## SrRh(PO₄)₂ (space group #12)
r²SCAN results
mean Rh spin moment together with the spin it induces in its surroundings: 1 Bohr magnetons

## Pu₂Pd₂In (space group #127)
r²SCAN results
shortest Pd–Pd distance: 2.78 Å
first-neighbor distance r(Pu–Pd): 2.88 Å
first-neighbor distance r(Pd–In): 3.02 Å

## C₂H₆O₂N₄ (space group #14)
HSE06 results
computed minimum direct energy gap: 4.59 eV
computed E_g (with SOC): 4.54 eV

## Ti₈C₃P₂N₃ (space group #164)
r²SCAN results
volume: 11.0 Å3/atom

## ZnNiGeO₄ (space group #91)
r2SCAN+U results
number of electrons in occupied 4p states per Ge atom: 0.9
occupied Ge 4p band center relative to the valence band maximum: -5.31 eV
number of electrons in occupied 2p states per O atom: 5.2
occupied O 2p band center relative to the valence band maximum: -3.42 eV

## SrCr(AsO₄)₂ (space group #12)
r2SCAN+U results
electron effective mass for density of states calculations: 5.8 m_e
effective density of states in the conduction band at 300 K: 3.5e+20 cm⁻³
energy of the next same-spin conduction band above the lowest conduction band: 1.90 eV
m_h*: 5.3 m_e
m_dh*: 4.5 m_e
N_v at 300 K: 2.4e+20 cm⁻³

## Ca₄ScNb₃N₈ (space group #166)
r²SCAN results
first-neighbor distance r(Nb–N): 2.16 Å
first-neighbor distance r(Sc–N): 2.23 Å
first-neighbor distance r(Ca–N): 2.40 Å

## In₂VBr₄ (space group #55)
r2SCAN+U+rVV10 results
total magnetic moment per atom: 0.43 μB per atom

## Rb2NaNpCl6 (space group P21/c)
r2SCAN+rVV10 results
total magnetic moment per atom: 0.40 μB per atom

## Na₂LiCeI₆ (space group #146)
r2SCAN+U results
total magnetic moment per atom: 0.10 μB per atom

## Sr₃Ni₄Sb₄ (space group #217)
r²SCAN results
absolute value of the nuclear quadrupole coupling constant of nickel: 13.4 MHz
highest nuclear quadrupole resonance frequency of nickel: 6.71 MHz
principal EFG component V_zz at the Sb site: 0.06 ×10²¹ V/m²
antimony electric field gradient (EFG) asymmetry parameter: 0.00
absolute value of the nuclear quadrupole coupling constant of antimony: 0.752 MHz
highest nuclear quadrupole resonance frequency of antimony: 0.226 MHz

## LiAsF₆·H₂O (space group #74)
r²SCAN results
principal EFG component V_zz at the O site: -14.5 ×10²¹ V/m²
oxygen electric field gradient (EFG) asymmetry parameter: 0.80
absolute value of the nuclear quadrupole coupling constant of oxygen: 8.97 MHz
highest nuclear quadrupole resonance frequency of oxygen: 2.45 MHz